Calculated properties

Task: estimate the r2SCAN result for C1 F1 La1 O3 (P6̄2m, hexagonal) ([0001]–[112̄0] shear strain: +1.2%).
Answer: frequency of the lowest Γ-point optical mode (negative values denote imaginary frequencies) 54.32 cm^-1, mean high-frequency relative permittivity 3.105 and direction-averaged n(0) 1.762

Q: What does r2SCAN give for half-Heusler MgCuSb (in the unit cell of MgRhSb)?
A: The frequency of the lowest Γ-point optical mode (negative values denote imaginary frequencies) is 163.1 cm^-1.

Q: What does SevenNet-0 (machine-learned potential) give for La1 Mg1 Ni2 Sb2 (P3̄m1, trigonal) (in the unit cell of MgLaNi₂As₂)?
A: The frequency of the lowest Γ-point optical mode (negative values denote imaginary frequencies) is 87.51 cm^-1.

Q: What does PBEsol give for Ga2 Ta1 Zr3 (Fmm2, orthorhombic)?
A: The frequency of the lowest Γ-point optical mode (negative values denote imaginary frequencies) is 63.02 cm^-1, the electron-phonon coupling parameter is 0.461 and the conduction-electron mean free path at 300 K is 3.920 nm.

Task: estimate the r2SCAN result for Cd1 La1 Li1 Sc1 (F4̄3m, cubic).
Answer: frequency of the lowest Γ-point optical mode (negative values denote imaginary frequencies) 101.0 cm^-1

Task: estimate the PBEsol result for ordered ZnGeP₁.₅Sb₀.₅ (C2, monoclinic) (-3.6% uniaxial deformation along [010]).
Answer: frequency of the lowest Γ-point optical mode (negative values denote imaginary frequencies) 72.74 cm^-1

Task: estimate the PET-MAD-S 1.6+D3(BJ) (machine-learned potential) result for orthorhombic SiS2 (Ibam) (+3% uniaxial strain along [100], other dimensions held).
Answer: frequency of the lowest Γ-point optical mode (negative values denote imaginary frequencies) 67.13 cm^-1

Task: estimate the r2SCAN result for KMgCuS2 (P2/c) (+1.5% shear strain between [001] and [010]).
Answer: frequency of the lowest Γ-point optical mode (negative values denote imaginary frequencies) 14.68 cm^-1, mean high-frequency relative permittivity 4.010 and direction-averaged n(0) 2.002

Task: estimate the LDA result for Te2 V1 (P3̄m1, trigonal) ([11̄00]–[0001] shear strain: +3.6%) (remark: doubtful).
Answer: frequency of the lowest Γ-point optical mode (negative values denote imaginary frequencies) 109.3 cm^-1

Task: estimate the r2SCAN result for ordered AgAlS₀.₅Te₀.₅Se (C2, monoclinic) (+1% equibiaxial strain in (001), other strain components zero).
Answer: frequency of the lowest Γ-point optical mode (negative values denote imaginary frequencies) 30.59 cm^-1, mean high-frequency relative permittivity 6.264 and direction-averaged n(0) 2.503

Q: What does PBEsol give for Au4 Sc1 (I4/m, tetragonal) (+0.8% uniaxial deformation along [110])?
A: The frequency of the lowest Γ-point optical mode (negative values denote imaginary frequencies) is 77.25 cm^-1.

Task: estimate the HSE06 result for As1 Ge1 Ti1 (I4mm, tetragonal).
Answer: frequency of the lowest Γ-point optical mode (negative values denote imaginary frequencies) 131.4 cm^-1